monoclinic NaSbP2S6 in Pc, monoclinic / HSE06 hybrid DFT / theoretical direct gap E_g^dir: 2.25 eV / theoretical band gap in the presence of spin-orbit coupling: 2.18 eV